According to CHGNet 0.3.0 (machine-learned potential), ordered AlAs$_{0.5}$Sb$_{0.5}$ (space group R3m, No. 160) has a cell volume per atom of 26.3 Å3/atom.
According to DFT-PBE, Cs$_{2}$LiInBr$_{6}$ (space group Fm-3m, No. 225) has a cell volume per atom of 34.1 Å3/atom.
At the PET-OMat-S (machine-learned potential) level, perovskite lanthanum lutetium oxide shows a cell volume per atom of 14.7 Å3/atom.
At the PBEsol+D3(BJ) level, infinite-layer CaCuO$_{2}$ shows a cell volume per atom of 11.1 Å3/atom.
According to DFT (r2SCAN), Hg$_{2}$Zn$_{4}$Se$_{5}$Te (space group P3m1, No. 156) has a cell volume per atom of 25.8 Å3/atom.
According to rev-vdW-DF2, ZrSSe (space group P3m1, No. 156) has a cell volume per atom of 24.0 Å3/atom.
According to PET-MAD-S 1.6 (machine-learned potential), Ga$_{2}$Al$_{2}$B$_{3}$As$_{7}$ (space group I-4m2, No. 119) (+1.2% uniaxial strain along [100]) has a cell volume per atom of 18.8 Å3/atom.
According to DFT (r2SCAN), Sr$_{2}$PdAu$_{3}$Ge$_{4}$ (space group Ibam, No. 72) (Ibam order with 50% unlike pairs) has a cell volume per atom of 21.0 Å3/atom.